First-principles data

- GaB₃N₃As in Pmm2: PBE+D3(BJ) volume 12.3 Å³/atom